Simulation summary

YRh6Si4 in P-6m2
functional: DFT (r2SCAN)
electronic density of states at the Fermi level N(EF): 0.33 per eV per atom

La3 Ni2 Pt13 in P6/mmm
functional: DFT (r2SCAN)
electronic density of states at the Fermi level N(EF): 0.68 per eV per atom

Ga2 Pd2 Sc1 Zn1 in P-3m1
functional: DFT (r2SCAN)
electronic density of states at the Fermi level N(EF): 0.45 per eV per atom

Co1 Sb1 Sc2 in P21/m
functional: DFT (r2SCAN)
electronic density of states at the Fermi level N(EF): 0.053 per eV per atom

LaYAgAu in F-43m
functional: DFT (r2SCAN)
electronic density of states at the Fermi level N(EF): 0.61 per eV per atom

Ba2Pd3AgIn4 in P-4m2
functional: DFT (r2SCAN)
electronic density of states at the Fermi level N(EF): 0.54 per eV per atom

Hf4NbN5 in I4/m
functional: DFT (r2SCAN)
electronic density of states at the Fermi level N(EF): 0.22 per eV per atom

V4GaAsN2 in P-6m2
functional: DFT (r2SCAN)
electronic density of states at the Fermi level N(EF): 0.55 per eV per atom

MoPt6Ag in P4/mmm
functional: DFT (r2SCAN)
electronic density of states at the Fermi level N(EF): 0.78 per eV per atom

V12GaAs3 in Pmmm
functional: DFT (r2SCAN)
electronic density of states at the Fermi level N(EF): 1.01 per eV per atom

ZrIr in Pm-3m
functional: DFT (r2SCAN)
electronic density of states at the Fermi level N(EF): 0.86 per eV per atom

Au1 Se2 Te1 Y4 in P2/m
functional: r2SCAN+rVV10
electronic density of states at the Fermi level N(EF): 0.51 per eV per atom

Fe1 Ga2 Pd1 Rh4 in P4/mmm
functional: DFT (r2SCAN)
electronic density of states at the Fermi level N(EF): 0.40 per eV per atom

Ga1 Ni3 Zr2 in P63/mmc
functional: DFT (r2SCAN)
electronic density of states at the Fermi level N(EF): 0.72 per eV per atom

Rh6In2C in Fm-3m
functional: DFT (r2SCAN)
electronic density of states at the Fermi level N(EF): 0.71 per eV per atom

C14H16AuS6 in P-1
functional: r2SCAN+rVV10
electronic density of states at the Fermi level N(EF): 0.059 per eV per atom

Ag3Zn2Al2 in P-1
functional: DFT (r2SCAN)
electronic density of states at the Fermi level N(EF): 0.27 per eV per atom

La2 Mn1 Pt4 Sn3 in P-4m2
functional: DFT (r2SCAN)
electronic density of states at the Fermi level N(EF): 0.49 per eV per atom

Ga1 In5 Mg6 in Cmmm
functional: DFT (r2SCAN)
electronic density of states at the Fermi level N(EF): 0.37 per eV per atom

Sr4PtAsO in I4mm
functional: r2SCAN+rVV10
electronic density of states at the Fermi level N(EF): 0.34 per eV per atom

Bi1 Pt3 Sb1 Se2 in C2/m
functional: DFT (r2SCAN)
electronic density of states at the Fermi level N(EF): 0.28 per eV per atom

B3 Hf1 Ti1 in Cmcm
functional: DFT (r2SCAN)
electronic density of states at the Fermi level N(EF): 0.35 per eV per atom

ordered Hf0.5Ti0.5Au3 in C2/m
functional: DFT (r2SCAN)
electronic density of states at the Fermi level N(EF): 0.44 per eV per atom

B7 Fe1 Zr3 in Cmcm
functional: DFT (r2SCAN)
electronic density of states at the Fermi level N(EF): 0.27 per eV per atom

W2Mo3Si3 in Ibam
functional: DFT (r2SCAN)
electronic density of states at the Fermi level N(EF): 0.47 per eV per atom

Au1 La3 Pt8 in R3m
functional: DFT (r2SCAN)
electronic density of states at the Fermi level N(EF): 0.56 per eV per atom

Pd1 Rh1 Ti4 in Cmmm
functional: DFT (r2SCAN)
electronic density of states at the Fermi level N(EF): 0.65 per eV per atom

CrCoAs2 in P-3m1
functional: DFT (r2SCAN)
electronic density of states at the Fermi level N(EF): 0.39 per eV per atom

Pt3Ge4 in R-3m
functional: DFT (r2SCAN)
electronic density of states at the Fermi level N(EF): 0.29 per eV per atom

H1 Si3 Sr5 in I4/mcm
functional: DFT (r2SCAN)
electronic density of states at the Fermi level N(EF): 0.46 per eV per atom

Cu1 Ga1 Ir1 Mn1 in F-43m
functional: DFT (r2SCAN)
electronic density of states at the Fermi level N(EF): 0.29 per eV per atom

Co1 Sn6 Yb3 in Cmcm
functional: DFT (r2SCAN)
electronic density of states at the Fermi level N(EF): 0.55 per eV per atom